Q: What does PBEsol give for Si: the Si(001) surface with 1 Sb, 1 Si and 3 H added, structure 2c6929?
A: The energy from the start is -1.95 eV.